DFT results

formula  space group  case  theory  remark  result
BiLa$_6$O$_{12}$  R-3, #148  point defect Cl$_{\mathrm{O}}$ (next to 1 Bi), on 1 of 24 sublattice sites  LDA  -  density of states within about 0.4 eV of the Fermi level 0.673 states/eV per atom
TiSc$_3$N$_4$  Pm-3m, #221  point defect Cd$_{\mathrm{Sc}}$, 8.33% Cd substitution  r2SCAN  -  lattice constant a 4.452 Å; mean distance from the doped site to its 6 nearest neighbours 2.321 Å; change in volume per atom 1.243 %
Ga$_2$Co$_3$V (1 1 0)  P4/mmm, #123  3.8-Å-thick slab  r2SCAN  doubtful  mean distance to the nearest neighbour 2.443 Å; distance between the film's outermost nuclei 2.307 Å; shortest distance between two atoms 2.375 Å
TiTa$_2$Sr$_3$O$_9$  P-3m1, #164  neutral point defect V$_{\mathrm{Ta}}$, 30 atoms/cell  r2SCAN  -  density of states within about 0.4 eV of the Fermi level 0.404 states/eV per atom
WMoO4  P-6m2  neutral O vacancy (next to 3 Mo), under +2% of biaxial strain in the (0001) plane, 24-atom cell, from the pure elements  rev-vdW-DF2  -  formation energy 4.7 eV
ZnMgCd$_2$O$_4$  P1, #1  -  MACE-MPA-0 (machine-learned potential)  -  volume 14 Å³/atom
Hg$_5$Mg$_2$Te$_7$  Cm, #8  neutral point defect V$_{\mathrm{Te}}$ (site 1 of 7), 42 atoms/cell  r2SCAN  -  mean outward shift of the defect site's first shell of neighbours -0.160 Å; largest shift of a host atom 1.743 Å
V3Au2  I4/mmm  neutral V-on-Au antisite, 25-atom cell, Au-rich  rVV10  -  formation energy 0.8 eV
Zn$_2$Ir$_2$LaB  P4/mmm, #123  neutral point defect V$_{\mathrm{La}}$, 24 atoms/cell  r2SCAN  -  mean outward shift of the defect site's first shell of neighbours -0.046 Å; largest shift of a host atom 0.170 Å
Zn$_2$Hf$_3$Y$_2$  R3m, #160  point defect Hg$_{\mathrm{Zn}}$ (next to 4 Hf, 4 Y and 3 Zn), on 1 of 8 sublattice sites  r²SCAN+SOC  doubtful: it includes the strain energy of another functional's geometry  substitution energy -0.2 eV
pentavanadium octasulfide  C2/m, #12  -  PBEsol+DMFT  -  largest lasting moment of a d shell in the paramagnet 2.121 μB; largest instantaneous moment of a d shell 2.498 μB
CoHfSi (0 1 0)  Pnma, #62  9.5-Å-thick slab  vdW-DF-C09  doubtful: it includes the strain energy of another functional's geometry  surface energy 3.0 J/m2
Ru$_3$TiP$_2$ (1 1 0)  Pmc2$_1$, #26  9.8-Å-thick slab  r²SCAN+D3(BJ)-ATM  -  work function 4.1 eV
In$_4$CuAg$_2$ (1 1 0)  C2/m, #12  12.2-Å-thick slab  r2SCAN  -  mean distance to the nearest neighbour 2.673 Å; distance between the film's outermost nuclei 11.45 Å; shortest distance between two atoms 2.622 Å
Al$_9$Ni$_2$Ba  P6/mmm, #191  point defect Ag$_{\mathrm{Ni}}$, on 1 of 4 sublattice sites  r2SCAN  -  density of states within about 0.4 eV of the Fermi level 0.353 states/eV per atom
VTiO$_4$  Pca2$_1$, #29  point defect Cr$_{\mathrm{V}}$, 25% Cr substitution  PBEsol+U  -  net spin moment of the cell 5 μB; largest spin moment on one atom 2.944 μB
ZrHfS$_4$  -  neutral point defect V$_{\mathrm{S}}$ (next to 1 Hf and 2 Zr) in a sheet, 24 atoms/cell  HSE06  doubtful: the moment doesn't fit the electron count, so bands are partly filled on this k-mesh  computed widest gap near the Fermi level 2.120 eV; computed gap between filled and empty levels 0.000 eV; net spin moment of the cell 1.5 μB; largest spin moment on one atom 0.347 μB
Al$_4$CuZnO$_8$  F-43m, #216  -  r2SCAN  -  formation energy -2.8 eV/atom
NdTeCl  P4/nmm, #129  -  PBEsol  -  magnetic moment 1.0 μB/atom
KBrF6  R-3m  (11-20) surface, 7.7 Å film  HISS+SOC  -  computed smallest direct gap 5.785 eV
AgHg2AlS4  I-42m  In substituting for Hg, 1 in 8  r2SCAN  -  substitution energy -0.4 eV
Ta$_4$C$_2$SiGe  P-6m2, #187  neutral point defect Ge$_{\mathrm{Si}}$, 32 atoms/cell  r2SCAN  -  mean outward shift of the defect site's first shell of neighbours 0.024 Å; largest shift of a host atom 0.025 Å
ZrSiC2  P3m1  neutral Li interstitial, 36-atom cell, from the pure elements  PBEsol  -  formation energy 0.4 eV
Ru3CoNi2Al6  I4/mmm  -  PBEsol  -  density of states within about 0.4 eV of the Fermi level 0.276 states/eV per atom
Ce2NiGa10  I4/mmm  neutral C interstitial, 26-atom cell  PBEsol  -  largest shift of a host atom 0.234 Å
Ti5V7  P-3m1  Zr substituting for Ti (next to 6 V), 1 in 15  r2SCAN  -  lattice constant a 5.059 Å; lattice constant c 8.193 Å; mean distance from the doped site to its 6 nearest neighbours 2.687 Å; change in volume per atom 0.811 %
Ca3AuIn3Si2  P-62m  -  r2SCAN  -  volume 23 Å³/atom
HgMnK$_2$Cl$_6$ (1 1 0)  P-1, #2  10.8-Å-thick slab  HSE06  not the ground state  magnetic moment 0.5 μB/atom
Pt4PdCu4  I4/mmm  (100) surface, 8.0 Å film  r²SCAN+SOC  doubtful: it includes the strain energy of another functional's geometry  surface energy 2.2 J/m2
Ni$_5$Pt$_2$Fe$_5$  C2/m, #12  -  r2SCAN  -  density of states within about 0.4 eV of the Fermi level 0.655 states/eV per atom; spin polarisation near the Fermi level -57.41 %; largest spin moment on one atom 3.077 μB
RbGeF$_2$Cl (0 1 0)  P2$_1$/m, #11  15.0-Å-thick slab  vdW-DF-C09  -  computed band gap 3.6 eV
CuNiV$_2$ (1 1 0)  P4/mmm, #123  5.3-Å-thick slab  r²SCAN+rVV10  -  surface energy 2.9 J/m2